{"compound": "Li₄Ba₂TlBi₃", "space_group": "P-4m2, #115", "method": "r²SCAN+rVV10", "calculated E_gap [eV]": 0.0}
{"compound": "PuSnO", "space_group": "P4/nmm, #129", "method": "HSE06", "calculated E_gap [eV]": 0.0}
{"compound": "ordered Ba₀.₈Ca₀.₂Se", "space_group": "R-3m, #166", "method": "HSE06", "calculated E_gap [eV]": 2.7}
{"compound": "UZr₄N₅", "space_group": "I4/m, #87", "method": "HSE06", "calculated E_gap [eV]": 0.0}